DFT results

Task: estimate the HSE06 result for an In-on-Ga substitution (InGa) (5-fold site) in Ga₃ZnAu₄La₂ (P4̄m2, No. 115) (1 out of 12).
Answer: mean density of states in a window of roughly ±0.4 eV centred on EF 0.460 states/eV per atom

Task: estimate the r²SCAN result for Al₄PbBaS₈ (P422, No. 89).
Answer: E_form -1.43 eV/atom

Task: estimate the optPBE-vdW result for the (010) facet of MnCuSrTe₃ (P2₁/m, No. 11) (8.3 Å thick layer) (remark: doubtful: it includes the strain energy of another functional's geometry).
Answer: surface energy σ 0.42 J/m2

Measurements on SiSe2 (phase not stated) find a band gap of 2.4 eV.
Q: What does r2SCAN+D3(BJ) give for SiSe2 (Ibam) (remark: doubtful: it relaxed to a cell whose proportions differ from the given one's by over 8%)?
A: The calculated width of the largest electronic gap close to EF is 2.060 eV and the calculated E_gap (HOMO-LUMO) is 2.060 eV.

Q: What does r2SCAN0 give for Al₅GaN₅P (R3, No. 146)?
A: The calculated width of the largest electronic gap close to EF is 4.355 eV and the calculated E_gap (HOMO-LUMO) is 4.355 eV.

Q: What does PBEsol give for a neutral Ru-on-Li antisite defect (RuLi) in RuLiO₃ (C2/m, No. 12) (vs. pure elements, 30 atoms/cell)?
A: The ΔEf is 2.52 eV.

Q: What does PBEsol give for the (100) facet of RuSeTe (P2₁/c, No. 14) (12.3 Å thick layer) (remark: doubtful: this method may have relaxed the cell to another structure than the given one)?
A: The surface energy σ is 0.81 J/m2.

Task: estimate the r²SCAN result for a (001) slab of GaNiO₃ (t_film ≈ 9 Å, surface ∥ parent {0001}_hex, Al replacing the outermost Ga).
Answer: net magnetic moment μ 0.20 μ_B/atom

Q: What does HSEsol give for a neutral Ta vacancy (VTa) (8-fold site) in IrTa₈ (I4/mmm, No. 139) (supercell size: 27 atoms)?
A: The mean density of states in a window of roughly ±0.4 eV centred on EF is 0.733 states/eV per atom.

Q: What does rVV10 give for Y2O2BrI (P4mm)?
A: The volume per atom is 22.5 Å³/atom.

Task: estimate the HSE06 result for a neutral Mg-on-Sr antisite in SrMgAgAl2 (Imm2) (25-atom cell).
Answer: mean density of states in a window of roughly ±0.4 eV centred on EF 0.396 states/eV per atom

Task: estimate the r2SCAN+D3(BJ) result for La2PbI2 (P-3m1).
Answer: E_form -1.54 eV/atom